RPBE on rescaled r2SCAN geometries gives an unsupported 1.14-nm-thick nanosheet with (001) faces, made of TaP (space group I4_1md) (8-atomic-layer slab, asymmetric termination, ordered H adsorption on the Ta-terminated top side at a coverage of 9 × 10¹⁴ atoms/cm²) (remark: not checked against measurements) an adsorption energy per H atom (against ½ H2, negative if bound, without zero-point energy) of -0.90 eV.